Computed values

* MnRhF6 [R-3, rhombohedral], using the CoRhF6 cell parameters: r²SCAN (remark: without LO-TO splitting) highest zone-center phonon 516 cm-1
* elpasolite-type Cs2NaAlF6, -1% isotropic strain within the (001) plane: r²SCAN (remark: without LO-TO splitting) highest zone-center phonon 533 cm-1
* 1T-HfSe2 [P-3m1, trigonal], +3% [1-100]/[0001] shear strain: r²SCAN+D3(BJ) (remark: without LO-TO splitting) highest zone-center phonon 222 cm-1
* zinc-blende BeO, +3% equibiaxial strain in (001), other strain components zero: PBEsol (remark: without LO-TO splitting) highest zone-center phonon 652 cm-1 [expt.: unstrained BeO (bromellite, P63mc): highest zone-centre phonon 1097 cm⁻¹ (Raman)]
* ordered HgS0.75Se0.25 [I4/mmm, tetragonal]: PBEsol (remark: without LO-TO splitting) highest zone-center phonon 242 cm-1
* InGaAl2N4 [R-3m]: PBEsol (remark: without LO-TO splitting) highest zone-center phonon 718 cm-1
* LiAgAl2Te4 [I-4, tetragonal]: r²SCAN (remark: without LO-TO splitting) highest zone-center phonon 327 cm-1
* YAuSi [P63mc]: HSE06 (remark: without LO-TO splitting) highest zone-center phonon 305 cm-1